Simulation summary

transition-state theory on r²SCAN+rVV10 predicts that triethylaluminium adsorbed on methylated amorphous SiO2 (a model of SiOCH), with 2.8 Si-CH3 and 1.4 OH per nm² (1.45 nm² cell) (remark: not checked against measurements; one patch of a glass that a learned potential made; the slab may have a lower form) has an Arrhenius activation energy for molecular desorption (250 °C) of 1.00 eV, a log10 A (s⁻¹), molecular desorption, 250 °C of 19.2, a lg(k_des/s⁻¹), molecular desorption, T = 150 °C of 7.3, a lg(k_des/s⁻¹), molecular desorption, T = 250 °C of 9.6, a lg(k_des/s⁻¹), molecular desorption, T = 350 °C of 11.1 and a lg(k_des/s⁻¹), molecular desorption, T = 450 °C of 12.2.